Calculated properties

| crystal | case | functional | remark | Ga 1s binding energy shift in the initial-state approximation, relative to the Ga mean in the pristine film [eV] | initial-state gallium 1s core-electron binding energy minus that of the same atom without the defect [eV] |
|---|---|---|---|---|---|
| amorphous oxide of Ga and Zn in the atomic ratio 5:1 | Ga atom (bonded to 4 O; 3.81 Å from the defect) at an O vacancy (charge 0; the missing O was bonded to 2 Ga and 1 Zn; nearest metals Ga at 1.6 Å, Ga at 1.6 Å, Zn at 2.3 Å, Ga at 2.9 Å and Ga at 3.2 Å) | r2SCAN | not checked against measurements; a learned potential made the glass; with the core hole its sign may differ | 0.28 | 0.10 |